Simulation summary

A surface Rh atom (bonded to 9 Rh, and to Si of the adsorbate; level with the adsorbate-free surface's top heavy atom; one of 2 alike) beside reacted SiMe3Cl (split into C2H6Si (on Rh), CH3 (on Rh) and Cl (on Rh)) on clean Rh(111) (coverage 1.01 per nm²) was studied in PBEsol ΔSCF on r2SCAN+rVV10 geometries (remark: its lab check passed, but had no case like this; other products may be lower), where its Fermi-referenced Rh 3d5/2 XPS binding energy calibrated to a single measured peak equals 306.78 eV and its Rh 3d5/2 binding energy shift relative to the substrate peak equals -0.44 eV.